Calculated properties

crystal	space group	system	method	maximum stable charge state [e]	lowest value of q among the stable charge states [e]
MgZn7Se8	F-43m	Pd on Zn's site, an ordered alloy, on the 4b site with 4 Se neighbours at a mean 2.47 Å	DFT-HSE06	1	-1